formula  symmetry  system  method  remark  net magnetic moment [μB per atom]
tetragonal Cr2HF  P-4m2  at a pressure of 3 GPa  PBE  not the ground state  1.02